tetragonal rutile SnO2, Pnnm starting model; rigid-ion Morse (force field); K0: 214 GPa; vs experiment: bulk modulus = 212.31 GPa (rutile, 298 K, adiabatic, Hill average from single-crystal constants, ultrasonic pulse)